Calculated properties

Task: estimate the r2SCAN+D3(BJ) result for Cd3 S2 Se4 Zn3 (space group Pm).
Answer: theoretical maximum bandgap in the neighbourhood of the Fermi energy 1.278 eV and theoretical gap between the highest occupied and lowest unoccupied levels 1.278 eV